1. Ag$_2$InGaO$_4$ in #164: GGA-PBEsol formation enthalpy -1.14 eV/atom